First-principles data

DFT (r2SCAN) predicts that LaCoSi3 in I4mm has a mass density of 5.58 g/cm³, a ΔE vs. competing phases of -3 meV per atom and a density of states at the Fermi level of 0.37 per eV per atom.

r2SCAN+rVV10 gives Mg2CdO3 in P-3m1 a mass density of 5.53 g/cm³, a ΔE vs. competing phases of 53 meV per atom and a cohesion energy of 4.65 eV per atom.